RPBE//r²SCAN+rVV10 run on low-cristobalite SiO2(101) carrying 4.9 single (Q³) SiOH groups per 100 Å², reaction O-H* + SiH3(NSi2H6) → O-SiH2(NSi2H6)* + H2 (first ligand exchange), computational cell spanning 1.63 nm^2 (remark: r2SCAN+rVV10 missed its lab check on barriers) finished: E_act (adsorbed reactants → TS) = 1.68 eV, ETS relative to the separated reactants = 1.88 eV, reverse energy barrier from the product state before desorption = 2.34 eV